DFT results

Within DFT-HSE06, ordered MgIn0.8Al0.2 (110) (space group P4/mmm) (film 8.9 angstroms in thickness) is found to have an average DOS within approximately ±0.2 eV of the Fermi level of 0.362 states/eV per atom. A neutral S vacancy (site 1 of 4) in Zn3S2Se (space group Pm) (24-atom cell) was studied in DFT-r2SCAN, where its average outward displacement of the defect's nearest neighbors equals -0.141 Å and its largest host-atom relaxation distance equals 0.706 Å. Within r2SCAN+D3(BJ)-ATM+SOC, Ta2AlC (11-20) (space group R3m) (film 9.2 angstroms in thickness) (remark: doubtful: it includes the strain energy of another functional's geometry) is found to have a surface formation energy of 3.2 J m-2. Within DFT-PBEsol, Ag4Au4Ga2Sb (space group C2/m) is found to have a density of 12.81 g cm⁻³, a nearest-neighbor distance averaged over all atoms of 2.766 Å, a unit cell dimension a of 14.55 Å, a length of lattice vector b of 4.030 Å, a lattice parameter c of 6.763 Å and a β (conventional cell) of 104.5 deg. Within DFT-PBEsol, ordered Cd0.4Zn0.6Se (100) (space group I-4m2) (film 6.1 angstroms in thickness) is found to have an electron affinity (EA) of 4.0 eV. Neutral Ca_La in CaLaY2Ru (space group P4/mmm) (30 atoms per supercell, pure elements as reference) was studied in r2SCAN+SOC (remark: doubtful: it includes the strain energy of another functional's geometry), where its formation energy equals 0.1 eV. TiTa2Mo (010) (space group Immm) (film 4.6 angstroms in thickness) was studied in DFT-HSE06, where its average DOS within approximately ±0.2 eV of the Fermi level equals 1.092 states/eV per atom. Neutral V_Se in Sc4AuSeS2 (space group P2/m) (32 atoms per supercell, pure elements as reference) was studied in DFT-PBEsol, where its formation energy equals 3.7 eV. Within DFT-PBEsol, CoAl3 (space group P-1) is found to have an average DOS within approximately ±0.4 eV of the Fermi level of 0.279 states/eV per atom. Zn2HfSnO6 (space group P21/c) was studied in DFT-PBEsol, where its E_f equals -2.1 eV per atom. Pt_Cu (site 2 of 5) in Cu5Al11 (space group P4mm) (Pt doping level: 10%) was studied in DFT-r2SCAN, where its unit cell dimension a equals 3.875 Å, its lattice parameter c equals 15.31 Å, its average nearest-neighbor distance at the 12-coordinate dopant site equals 2.764 Å and its volume change per atom equals -0.016 %. Ga substituting for B in BaSrPt8B2 (space group P6/mmm) (1 in 6) was studied in DFT-r2SCAN, where its substitutional energy equals 0.5 eV. Within TASK, In6TeO12 (space group R-3) is found to have a 50th-percentile optical transition energy of 10.51 eV. CsAlTe2 (100) (space group C2/c) (film 11.1 angstroms in thickness) was studied in DFT-HSE06, where its E_vac − E_VBM equals 5.0 eV. Within DFT-PBEsol, ScHfAu4 (010) (space group C2/m) (film 5.3 angstroms in thickness) is found to have a surface formation energy of 2.0 J m-2. Hg_Zn in PdAu2Cu2Zn2 (space group C2/m) (on 1 of 8 sublattice sites) was studied in BEEF-vdW, where its average DOS within approximately ±0.4 eV of the Fermi level equals 0.301 states/eV per atom. Cu2MoTe4 (space group P-42m) was studied in DFT-HSE06, where its calculated band gap Eg equals 0.7 eV. Within DFT-r2SCAN, Al6As5Sb (space group P3m1) is found to have a unit cell dimension a of 4.073 Å and a lattice parameter c of 19.98 Å. Within rMS-RPBEl, Au3Ag2In (space group Pmmn) is found to have an average DOS within approximately ±0.4 eV of the Fermi level of 0.267 states/eV per atom. ordered Al1.5Ga0.5Te5 (space group Cm) was studied in rev-vdW-DF2, where its calculated band gap Eg equals 0.8 eV. Within DFT-r2SCAN, MgHg3O2S2 (space group C2) is found to have a density of 7.452 g cm⁻³, a nearest-neighbor distance averaged over all atoms of 2.210 Å, a unit cell dimension a of 11.94 Å, a length of lattice vector b of 5.507 Å, a lattice parameter c of 5.399 Å and a β (conventional cell) of 114.9 deg. Within DFT-r2SCAN, Co2PtNi3Al6 (100) (space group P2/m) (film 6.1 angstroms in thickness) is found to have an E_vac − EF of 4.7 eV. Within DFT-r2SCAN, Te substituting for Se (site 1 of 4) in TiZr2TaSe8 (space group C2/m) (1 in 16) is found to have an average DOS within approximately ±0.4 eV of the Fermi level of 0.356 states/eV per atom. Al substituting for Sn in Mo3SnS6Se2 (space group P3m1) (1 in 4) was studied in rVV10, where its substitutional energy equals -2.1 eV. MgYCu (space group Pbcm) was studied in DFT-PBEsol, where its average DOS within approximately ±0.4 eV of the Fermi level equals 0.707 states/eV per atom. Au_Cu in Ca2LaCu (space group P4mm) (on 1 of 8 sublattice sites) was studied in DFT-PBEsol, where its average DOS within approximately ±0.4 eV of the Fermi level equals 1.141 states/eV per atom. Within SCAN+rVV10, the (100) surface of In2AlAs2Sb (space group I-4m2) (6.5 Å film) is found to have an electron affinity (EA) of 4.7 eV. Within DFT-r2SCAN, Mn2Co3Si (010) (space group Cmmm) (film 11.9 angstroms in thickness) is found to have an average DOS within approximately ±0.2 eV of the Fermi level of 0.399 states/eV per atom, a DOS spin polarization near EF of 42.77 % and a maximum atom-resolved spin moment of 3.731 μ_B. Within DFT-HSE06, the (110) surface of Ta4NbW (space group P4/mmm) (9.2 Å film) (remark: doubtful: it includes the strain energy of another functional's geometry) is found to have a surface formation energy of 2.6 J m-2. Within DFT-r2SCAN, Rh_Co (site 2 of 3) in La2Co3RuGe4 (space group C222) (on 1 of 9 sublattice sites) is found to have a substitutional energy of -1.0 eV. Al7SiP6As2 (space group P1) (dopants on nearby sites) was studied in LAK (remark: doubtful: it includes the strain energy of another functional's geometry), where its energy change ΔE on forming the pair from isolated defects equals 0.022 eV. Within rMS-RPBEl, Cd_Al (next to 3 Al, 2 Ni and 3 Pt) in PtNi3Cu2Al4 (space group P3m1) (on 1 of 16 sublattice sites) is found to have an average DOS within approximately ±0.4 eV of the Fermi level of 0.482 states/eV per atom.